ZnYSn2 (P4/mmm) by MACE-MPA-0 (machine-learned potential) => softest optical mode frequency at q = 0 (negative if unstable) 71.14 cm-1
triclinic NBrCl (P1̄, #2), +0.8% (100) biaxial strain by rVV10 => softest optical mode frequency at q = 0 (negative if unstable) 38.92 cm-1
rock-salt cadmium selenide, (110) in-plane biaxial strain of +2.4%, no out-of-plane cell relaxation by hybrid DFT (HSE06) => softest optical mode frequency at q = 0 (negative if unstable) 32.49 cm-1
rhombohedral Sn₃NO₄F₃ (R3, #146), at 5 GPa by DFT (r2SCAN) => softest optical mode frequency at q = 0 (negative if unstable) 41.71 cm-1